When the elementary step CH2CHCHC* + * → CHCHCHC* + H* on Ru(10-11) is calculated with r2SCAN+rVV10//rev-vdW-DF2 (remark: the same calculation in rev-vdW-DF2 missed its lab check), the reaction barrier measured from the adsorbed reactant is 0.40 eV. We ran rev-vdW-DF2 on the reaction Ta((CH3)3CN)(N(CH3)2)* → Ta((CH3)3CN)* + N(CH3)2* on N-terminated ε-TaN(10-11) (remark: this method missed its lab check; only an estimate, as no saddle converged) and found that its reaction barrier measured from the adsorbed reactant is 0.60 eV. When the reaction SiHCH3* → SiCH3* + H* on Mo(110) is calculated with RPBE//rev-vdW-DF2 (remark: the saddle is mainly another motion than the bond's breaking), the reaction barrier measured from the adsorbed reactant is 0.26 eV. When the surface reaction SiCl2CH3(a) → CH3(a) + SiCl2(a) over Ni-terminated Ni2Si(100) (δ phase, axes b < a < c) is calculated with rev-vdW-DF2 (remark: this method missed its lab check), the reaction barrier measured from the adsorbed reactant is 0.83 eV. When AlH3I(ads) → AlH2I(ads) + H(ads) on Al-terminated γ-TiAl(110) is calculated with optB88-vdW//rev-vdW-DF2 (remark: the same calculation in rev-vdW-DF2 missed its lab check; a bond is so stretched that an adsorbate may be little more than its pieces), the reaction barrier measured from the adsorbed reactant is 0.19 eV. We ran r2SCAN+rVV10//rev-vdW-DF2 on hfac* → CF3C(O)CC(CF3)O* + H* on the Rh(211) surface (hfac: hexafluoroacetylacetonate) (remark: the same calculation in rev-vdW-DF2 missed its lab check; the slab's lower magnetic state isn't used) and found that its reaction barrier measured from the adsorbed reactant is 1.16 eV. We ran r2SCAN+rVV10//rev-vdW-DF2 on the elementary step BOH* + * → OH* + B* on W(110) (remark: the same calculation in rev-vdW-DF2 missed its lab check) and found that its reaction barrier measured from the adsorbed reactant is 1.23 eV. When the reaction Ti(CH3CH(CH3)O)2(NH)* → Ti(CH3CH(CH3)O)2N* + H* on N/Ti-terminated TiN(100) is calculated with r2SCAN+rVV10//rev-vdW-DF2 (remark: the same calculation in rev-vdW-DF2 missed its lab check), the reaction barrier measured from the adsorbed reactant is 1.22 eV.